parapierrotite (TlSb$_5$S$_8$) | hybrid DFT (HSE06) | computed least direct gap 2.19 eV | computed band gap with spin-orbit coupling 2.07 eV | computed least direct gap with spin-orbit coupling 2.10 eV
triclinic C$_{20}$H$_{36}$Sn$_2$ in P$\bar{1}$ | hybrid DFT (HSE06) | computed least direct gap 3.45 eV | computed band gap with spin-orbit coupling 3.24 eV | computed least direct gap with spin-orbit coupling 3.45 eV
monoclinic ZrNbO$_4$ in C2/m | hybrid DFT (HSE06) | computed least direct gap 1.36 eV | computed band gap with spin-orbit coupling 1.11 eV
triclinic ordered Ba$_{0.75}$Sr$_{0.25}$Si$_2$O$_2$N$_2$ in P1 | hybrid DFT (HSE06) | computed least direct gap 5.33 eV | computed band gap with spin-orbit coupling 5.33 eV